Computed values

When a V_O[0] center (site 1 of 2) in Hf1 In2 Mg1 O6 (R3, No. 146) (pure-element reservoirs, 40-atom supercell) is calculated with PBEsol, the formation energy is 4.30 eV.